reaction MoO2(acac)2* → MoO2(CH3C(O)CHC(CH2)O)(acac)* + H* on Mo(321) precovered with 5.4 Si per nm², 1.67 nm² cell, acac: acetylacetonate; RPBE//rev-vdW-DF2; transition-state energy relative to the adsorbed reactant 1.02 eV; energy of the activated complex relative to the reactant in the gas phase -0.22 eV
reaction Ru(cymene)(tmm)* → Ru(cyclo[C(CH(CH3)2)CHCHC(CH2)CHCH])(tmm)* + H* on Ru(0001) precovered with 3.8 NH per nm², 1.59 nm² cell, cymene: p-cymene, tmm: trimethylenemethane; RPBE//rev-vdW-DF2 (remark: the reactant is unbound in this method, so this means little); transition-state energy relative to the adsorbed reactant 0.24 eV
conversion of adsorbed N2H4 to adsorbed NH2NH plus adsorbed hydrogen on Rh(211) covered beforehand by 1.7 hfac per nm², 1.78 nm² cell, hfac: hexafluoroacetylacetonate; optB88-vdW//rev-vdW-DF2 (remark: the same calculation in rev-vdW-DF2 missed its lab check on clean surfaces' barriers; the layer rearranges into a higher form than its reference, and a lower one may exist; the layer has a lower arrangement that the search missed; the barrier may be too high, as the path starts above the reactants' lowest state; the search may have missed a lower arrangement of the layer); transition-state energy relative to the adsorbed reactant 1.42 eV; activation barrier for the back reaction starting from separately adsorbed products 1.21 eV
reaction Ir(C2H4)2(Cp)* → Ir(C2H4)2* + (Cp)* on Ir(111) precovered with 7.4 O per nm², 1.61 nm² of surface per periodic cell; rev-vdW-DF2 (remark: this method missed its lab check on clean surfaces' barriers; the barrier may be far too high, as the path may not begin at the reactant's lowest pose; DFT didn't follow the whole path); transition-state energy relative to the adsorbed reactant 1.62 eV